Computed values

compound	case	theory	remark	quadrupole coupling constant C_Q of ¹¹⁵In [MHz]	EFG asymmetry parameter η
amorphous-phase InGaZnO4	In atom (bonded to 5 O; 3.89 Å from the defect) at an O vacancy holding one H (charge -1; as H on metal; the missing O was bonded to 3 In; nearest metals In at 1.9 Å, In at 2.0 Å, In at 2.2 Å, Zn at 3.0 Å and In at 3.1 Å)	r2SCAN	such values missed their lab check, which had only other elements; a learned potential made the glass; it may ionize in a larger cell; metals trap two of the electrons, and in HSE06 such forms are almost never as stable as charge +1; the sign means little, as η is near 1	-245	0.96